We ran DFT-r2SCAN on a (110)-oriented surface of Heusler Rh2CuSn [Fm-3m] (4.3 Å film) and found that its density of states within about 0.2 eV of the Fermi level is 1.059 states/eV per atom.

When a (001)-oriented surface of Ti3Zn2N [P4132] (5.1 Å film) is calculated with DFT (LDA), the density of states within about 0.2 eV of the Fermi level is 1.133 states/eV per atom.

When Cd substituting for Zn (site 4 of 4) in Zn6SSe5 [R3] (1 in 24) is calculated with DFT (LDA), the calculated widest gap near the Fermi level is 1.165 eV and the calculated gap between filled and empty levels is 1.165 eV.

When a (10-11)-oriented surface of Co3Ni2 [R-3m] (8.5 Å film) is calculated with DFT-PBEsol, the magnetic moment is 1.3 μB/atom.

We ran PET-OMat-S (machine-learned potential) on a neutral N interstitial defect in Hf4GeC2Bi [P-6m2] (32-atom cell, from the pure elements) and found that its formation energy is -0.3 eV.

When As-site Pb in CdAs2 [I4122] (1 in 16) is calculated with DFT-r2SCAN, the net spin moment of the cell is 0.926 μB and the largest spin moment on one atom is 0.154 μB.

When a 2D slab of HfPt2S2Se4 [C2/m] (2 layers) is calculated with GLLB-SC, the hole mass (harmonic mean over directions) is 0.790 m_e.

When Sn-site In in PtAu2Sn3 [R-3c] (1 in 12) is calculated with DFT-HSE06, the density of states within about 0.4 eV of the Fermi level is 0.300 states/eV per atom.